According to GGA-PBEsol, Sc2RuGeSi (C2/m, No. 12) (remark: without LO-TO splitting) has a highest Γ-point phonon frequency of 430 1/cm.
At the r²SCAN level, the (110) surface of TaPtCuZn (F-43m) (4.3 Å film) shows a vacuum work function of 4.64 eV.
At the HSE06 level, Pd3Cu (P6_3/mmc, No. 194) (remark: doubtful: it includes the strain energy of another functional's geometry) shows a ΔEf of -0.10 eV per atom.
At the vdW-DF-cx level, BaPtO3 (C2/m, No. 12) (remark: doubtful) shows a reciprocal of the direction-averaged inverse hole effective mass of 1.940 m_0.
According to r²SCAN, PdNiF6 (R-3, No. 148) has an a-axis lattice constant of 4.887 angstrom and a c-axis lattice parameter of 13.50 angstrom. Measurements on it find a = 4.93, c = 13.7 Å (LiSbF6 type).
At the LDA level, SrPdZn (Pnma, No. 62) (remark: doubtful: it includes the strain energy of another functional's geometry) shows a ΔEf of -0.52 eV per atom.
At the GGA-PBEsol level, a neutral Pd vacancy (site 2 of 3) in Pd5CuSn2 (Pbam) (32-atom cell, from the pure elements) shows a defect formation energy of 1.34 eV.
At the PET-OMAD-S (machine-learned potential) level, a neutral Ta vacancy (14-fold site) in Ta8Cr (I4/mmm) (27-atom cell, Ta-rich) shows a defect formation energy of 3.56 eV.
According to vdW-DF-cx, a (110) slab of Au3Cu (Pmmm, No. 47) (film thickness 8.1 Å) has a density of states N(E) averaged over approximately EF ± 0.2 eV of 0.363 states/eV per atom.
According to r²SCAN, BaIrGa2 (P6_3/mmc, No. 194) has a density of states N(E) averaged over approximately EF ± 0.4 eV of 0.639 states/eV per atom.
According to rev-vdW-DF2, Si replacing C (Si_C) in TiNb2C2 (C2/c, No. 15) (1 out of 12) (remark: doubtful: it includes the strain energy of another functional's geometry) has a substitutional energy of 3.27 eV.
According to r2SCAN+D3(BJ), NbWMo2Te8 (Pm, No. 6) has an a-axis lattice constant of 6.421 angstrom, a b of 3.523 angstrom and a c-axis lattice parameter of 13.61 angstrom.